DFT results

With DFT-r2SCAN, we obtain for an O atom (bonded to 2 Ga and 2 Zn; to 2 Ga and 1 Zn without the defect; 2.89 Å from the defect) at an O vacancy holding one H (charge -1; as H on metal; the missing O was bonded to 3 Ga; nearest metals Ga at 1.8 Å, Ga at 2.4 Å, Ga at 2.5 Å, Ga at 2.6 Å and Zn at 3.0 Å) in amorphous Ga-Zn oxide (Ga:Zn = 2:1) (remark: such values missed their lab check; a learned potential made the glass; metals trap two of the electrons, and in HSE06 such forms are almost never as stable as charge +1) a nuclear quadrupole coupling constant C_Q of ¹⁷O of 2.57 MHz and a η (EFG) of 0.61.
Calculations on a Cl atom (bonded to Ti; accepting an H bond from O; one of 4 alike) of intact adsorbed TiCl4 on hydroxylated α-Al2O3(0001), with 15.3 bridging OH per nm² (coverage 0.73 per nm²) with r2SCAN ΔSCF on r2SCAN+rVV10 geometries (remark: its lab check passed, but had no case like this) yield an EB(Cl 2p3/2) (adsorbate-free surface E_vac = 0, calibrated to one experimental line) of 201.86 eV.
With DFT-r2SCAN, we obtain for a Si dangling bond (backed by two N and one O) with As in place of the Si near the interface of SiO2 on Si3N4 (at a depth of 0.7 Å in amorphous Si3N4 from interface 2) (remark: one site in one model; not checked against measurements) a passivation reaction energy (negative if exothermic) exchanging atoms with grey As and Si (Fermi level at mid-gap of amorphous Si3N4) of 1.19 eV.
With optB88-vdW//r2SCAN+rVV10, we obtain for the reaction Hf(NEtMe)4 → C12H31HfN4* + H* (by C-H scission; Hf(NEtMe)4 = tetrakis(ethylmethylamido)hafnium) on clean Cu(100) (slab cell with a surface area of 1.01 nm²) (remark: r2SCAN+rVV10 missed its lab check on barriers; crowded by its periodic images) an Ea from the adsorbed state of 1.08 eV and an ETS − E(separated reactants) of -0.74 eV.